DFT results

Formula; Space group; System; Theory; Remark; Result; measured
β-HgS; F-43m, #216; Hg vacancy; a hydrogen-like model (on r2SCAN+rVV10's band mass); a hydrogen-like estimate; "defect's donor level by HSE06, below the conduction-band bottom 0.00 eV; defect's deepest level by HSE06, from the nearer band edge 0.01 eV"; -
InRhSb; F-43m, #216; -; r2SCAN+rVV10; -; energy of formation -0.42 eV per atom; -
HgMg7O64Zn56; Cm, #8; -; r²SCAN; -; energy of formation -1.75 eV per atom; -
alpha-PbO2-type F2Mn; -; -; r2SCAN+U; -; "density 3.99 g/cm³; energy above competing phases -210 meV/atom"; density = 3.99 g/cm³ (orthorhombic high-pressure phase (II), X-ray density, X-ray diffraction)
Ag2F6Pt; R-3, #148; -; r2SCAN+D4; -; "density 6.99 g/cm³; energy above competing phases -54 meV/atom"; -
TiWCu; P4/nmm; -; r²SCAN; -; "density 11.21 g/cm³; energy above competing phases -8 meV/atom; cohesive energy 5.64 eV/atom; states at Fermi level 0.51 per eV per atom"; -
Ba7MnNb4O24V4; C2, #5; -; HSE; -; "density 6.27 g/cm³; energy above competing phases 39 meV/atom"; -
NpPt2Zn4; P42/mnm, #136; -; r²SCAN; the magnetic order is undecided; "largest atomic moment 3.72 μB; magnetisation 0.40 T; size of the spin polarisation at Fermi level 13 %; lead of parallel spins over the best other order 2 meV per magnetic atom"; -
(11-21)-oriented Cu3La3Pd2 surface; P-62m, #189; slab: large; RPBE; relaxed again to a volume 8% larger than its try's; "adsorption energy of O by RPBE -1.983 eV; adsorption energy of OOH by RPBE 1.90 eV; adsorption energy of O less that of OOH by RPBE -3.88 eV"; -
Mg4CuIn3; P4/mmm; -; r²SCAN; -; bulk modulus 52 GPa; -
(010)-oriented CSbTi3 surface; Cmcm, #63; -; r²SCAN; on the first side of (010), next to Ti; "barrier to splitting adsorbed H2 in r2SCAN 0.07 eV; energy of H2's fragments side by side in r2SCAN -1.45 eV; transition-state energy for splitting H2 in r2SCAN -0.26 eV"; -
HfTcV; Imma, #74; -; r²SCAN; -; net moment 0.00 μB per atom; -
(210)-oriented CsCl-type MgRh surface; -; -; r²SCAN; -; work function 3.93 eV; -
(021)-oriented Ga4LiNa3Se6 surface; C2/m, #12; -; r2SCAN+rVV10; -; surface energy 0.49 J/m²; -
Cu2MgSe4Si; Pmn21, #31; neutral Cu vacancy; r²SCAN; -; change of the net moment by a vacancy 0.00 μB; -
Sc2PtSi; Amm2; -; DFT-LDA; -; "shear modulus 53 GPa; Young's modulus 139 GPa"; -